Computed values

With HSE06 on r²SCAN geometries, we obtain for crystalline InGaZnO₄ (R3m) at a substitutional Zr doping level of 1.4×10²¹/cm³ (In-site fraction 11.1%) (Ga and Zn ordered into separate layers, periodic impurities in the neutral charge state, lattice vectors from r2SCAN before doping, SOC off) (remark: not checked against measurements) a band velocity relative to the undoped band's (corrected for the array's band folding, at the Fermi surface) of 1, a spectral weight kept by the unfolded band (at the Fermi surface) of 96 %, a share of the band on Zr (at the Fermi surface) of 1.0 % and a share of the band on the replaced atom before doping (at the Fermi surface) of 2.9 %.
Calculations on a silicon dangling bond with one oxygen and two silicon neighbors close to the interface of a HfO₂/SiO₂ bilayer on Si(001) (model 2) (0.5 Å into the Si from interface 1, the upper (001) face of Si against SiO2, total charge +1, reaction: Si-H + H in a bond of the channel → bare Si + H2) with r²SCAN + transition-state theory with a kT/h prefactor (remark: one path at one site in one model; the same calculation in HSE06 missed its lab check) yield a log10 of the zero-point-corrected forward rate per second (at 125 °C) of -0.6, a log10 of the zero-point-corrected forward rate per second (at 400 °C) of 5.2, a log10 of the zero-point-corrected reverse rate per second (at 125 °C) of 3.2 and a log10 of the zero-point-corrected reverse rate per second (at 400 °C) of 7.4.
With detailed balance with unit sticking on rev-vdW-DF2, we obtain for MoO₃* on Mo(110) (remark: this method missed its lab check on binding energies; some starts fell apart, so it may be short-lived) a log10 of the desorption rate constant in s⁻¹ (200 °C) of -47.3, a log10 of the desorption rate constant in s⁻¹ (300 °C) of -35.9 and a log10 of the desorption rate constant in s⁻¹ (400 °C) of -28.0.
With CCSD(T)//ωB97X-D3(BJ), we obtain for the reaction GeH₂I(g) + e⁻ → GeHI⁺(g) + H(g) + 2e⁻ (remark: not checked against measurements) a thermochemical threshold energy at 0 K of 10.88 eV.
With one-shot HSE06 on r²SCAN+rVV10 orbitals and geometries, we obtain for a vacuum-separated ZrO₂ (110) slab containing 16 cation layers and constructed from the monoclinic structure (space group P21/c) (clean slab) (remark: this method missed its lab check; the k-mesh can miss a band edge) an ionisation energy (from the bulk band edge, mean of both faces) of 6.85 eV.
Calculations on an O atom (bonded to 3 In; 3.39 Å from the defect) at interstitial H (charge +1; as a hydroxyl; nearest metals In at 2.5 Å, In at 2.7 Å, In at 2.7 Å, Ga at 2.8 Å and Ga at 2.9 Å) in amorphous ternary oxide containing indium and gallium in a mole ratio of 3 to 1 with r²SCAN (remark: not checked against measurements; a learned potential made the glass; includes a lasting rearrangement of the glass; without the cell's charged background, about 0.2 eV higher per unit of positive charge; with the core hole its sign may differ) yield an initial-state O 1s binding-energy shift (relative to its element's mean in the defect-free film) of -0.38 eV and an initial-state O 1s binding-energy shift (relative to the same atom without the defect) of -0.02 eV.
With r²SCAN with HSE06 band edges, we obtain for Gd_Si in zircon (ZrSiO₄) (remark: a further charge may be stable; this method missed its lab check) a lowest stable charge of -1 e.
Calculations on GaN (P63mc) (wurtzite structure, in compression along [2-1-10], other stresses relaxed) with r²SCAN yield a strain energy (at 12% compressive strain) of 190.5 meV/atom and a strain energy (at 14% compressive strain) of 269.2 meV/atom.
Calculations on lone molybdenum atom on a free-standing one-layer 1T-HfSe₂ membrane with two Se vacancies, one in each face and as near each other as possible (in its adsorbed configuration) with r²SCAN+rVV10 yield a Bader charge of Mo of -0.06 e, a Hirshfeld moment of Mo of 0.57 μB, a net spin moment of 0 μB, a shortest Mo-Hf distance of 2.56 Å and a shortest Mo-Se distance of 2.60 Å.
With r²SCAN, we obtain for tetragonal (P42/nmc) ZrO2 with In on 6.25% of the cation sites and compensating vacancies on 1.56% of the O sites (clamped to the polar phase's (111) plane at -2% biaxial strain, in its own lowest orientation, one quasi-random Zr30In2O63 cell) (remark: not checked against measurements; the tetragonal cell is distorted, and is tetragonal only on average) a mean optical permittivity of 4.98.
With r²SCAN+rVV10, we obtain for polar orthorhombic (Pca21) HfO2 with Sc on 3.12% of the cation sites and Ta on 3.12% of the cation sites (stress-free, one quasi-random Hf30ScTaO64 cell) a mean static permittivity (at fixed strain) of 21.3, a static permittivity along the long axis a (at fixed strain) of 19.0, a static permittivity along b (at fixed strain) of 23.1 and a static permittivity along the polar axis c (at fixed strain) of 21.6.
Calculations on vanadium (V, which isn't a vacancy) on W's site in W (Im-3m) with r²SCAN (remark: the same calculation in PBEsol missed its lab check) yield an isotropic principal value of the elastic dipole (positive if it expands the crystal) of -5.2 eV.
Calculations on a missing oxygen atom near the interface of o-Hf₀.₅Zr₀.₅O₂(100) on a-SiO₂ (distance from interface 2 into o-Hf₀.₅Zr₀.₅O₂: 5.7 Å, site bonded to 2 hafnium and 1 zirconium atoms) with HISS (remark: one site in one model; the same calculation in HSE06 missed its lab check) yield an effective correlation energy U (charge -1) of -0.09 eV.
Calculations on a rutile TiO₂ supercell (8 formula units) with 1 Al substituting for Ti and 1 Cl for O (space group Cm, lowest-energy configuration sampled, fully relaxed at zero pressure, a ≤ b in the parent rutile frame) with r²SCAN+rVV10 (remark: this method missed its lab check; the cell is polar, so this may be a frozen ferroelectric's response; undoped rutile TiO2 comes out much too soft) yield a soft-mode frequency along a of 72 cm-1, a soft-mode frequency along b of 72 cm-1, a soft-mode frequency along c of 122 cm-1, a soft-mode share of the ionic permittivity along a of 0.24, a soft-mode share of the ionic permittivity along b of 0.24 and a soft-mode share of the ionic permittivity along c of 0.22.
With r²SCAN, we obtain for an In atom (bonded to 5 O and 1 H; to 6 O without the defect; 2.23 Å from the defect) at an O vacancy holding one H (charge +1; as H on metal; the missing O was bonded to 1 In, 1 Ga and 1 Zn; nearest metals Ga at 2.0 Å, In at 2.3 Å, Zn at 2.5 Å, Ga at 2.8 Å and Ga at 3.2 Å) in InGaZnO₄ in the amorphous phase (remark: not checked against measurements; a learned potential made the glass; without the cell's charged background, about 0.2 eV higher per unit of positive charge; with the core hole its sign may differ) an initial-state In 1s binding-energy shift (relative to its element's mean in the defect-free film) of 0.24 eV and an initial-state In 1s binding-energy shift (relative to the same atom without the defect) of 0.46 eV.
With CCSD(T)//ωB97X-D3(BJ), we obtain for the gas-phase dissociative ionization e⁻ + As(SiH3) → As + SiH3⁺ + 2 e⁻ (remark: not checked against measurements) a thermochemical threshold energy at 0 K of 10.40 eV.